DFT results

compound  theory  result
sulfur impurity occupying germanium site 3 in plane 5, surrounded by 1 Ge and 3 Si, at an amorphous Ti0.50(Si,Ge)0.50 contact on Si0.5Ge0.5 (sample 4)  HSE06 with spin–orbit coupling  segregation energy relative to the bulk -0.49 eV; electron SBH shift -0.572 eV
O2 on O-covered Rh(111) (θO = 1/2 ML) at a strain of -2%  r²SCAN (free layers: 2, k points: 12, layers: 4)  O2 dissociation barrier 0.57 eV; dissociative adsorption energy of O2 -1.28 eV; work function of the surface without the incoming O2 6.37 eV